Calculated properties

α-SnO, Na(Sn)-Va(O) complex, charge +1 by r2SCAN -> Bader charge of Sn (mean over 2 atoms 3.9 Å from the defect's centre) 1.31 e, Bader charge of O (mean over 2 atoms 4.1 Å from the defect's centre) -1.31 e, Bader charge of Sn (mean over 3 atoms 4.7 Å from the defect's centre) 1.31 e, Bader charge of O (one atom 4.9 Å from the defect's centre) -1.32 e, Bader charge of Sn (one atom 5.4 Å from the defect's centre) 1.32 e, Bader charge of Sn (one atom 5.5 Å from the defect's centre) 1.31 e